Simulation summary

Task: estimate the DFT-LDA result for tetragonal Co3 Ti2 Zr1 (P4/mmm) (remark: without LO-TO splitting).
Answer: top optical phonon 311 cm⁻¹

Q: What does SevenNet-l3i5+D3(BJ) (machine-learned potential) give for monoclinic C$_{14}$H$_{18}$Ag$_{2}$Cl$_{4}$N$_{2}$ (C2/m) (remark: doubtful: it relaxed to a cell whose proportions differ from the given one's by over 8%; without LO-TO splitting)?
A: The top optical phonon is 3148 cm⁻¹.

Task: estimate the MACE-MPA-0 (machine-learned potential) result for tetragonal Ba4 O10 Zr3 (I4/mmm) (remark: without LO-TO splitting).
Answer: top optical phonon 702 cm⁻¹

Task: estimate the PET-OMat-S (machine-learned potential) result for orthorhombic ordered Ga$_{0.4}$Al$_{0.6}$As$_{0.8}$Sb$_{0.2}$ (Imm2) (remark: without LO-TO splitting).
Answer: top optical phonon 367 cm⁻¹

Q: What does PET-OMat-S (machine-learned potential) give for trigonal Br1 Cu1 Hg1 I1 (P3m1) (remark: without LO-TO splitting)?
A: The top optical phonon is 187 cm⁻¹.

Task: estimate the PET-MAD-S 1.6 (machine-learned potential) result for monoclinic Al1 La1 Pb1 S4 (P2$_{1}$/m) (remark: without LO-TO splitting).
Answer: top optical phonon 478 cm⁻¹

Task: estimate the PET-OMAD-S (machine-learned potential) result for Pb3SSeTe (Imm2) (remark: without LO-TO splitting).
Answer: top optical phonon 171 cm⁻¹

Q: What does PET-OMat-S (machine-learned potential) give for tetragonal Ag1 Ba1 Zn6 (P4/mmm) (remark: without LO-TO splitting)?
A: The top optical phonon is 169 cm⁻¹.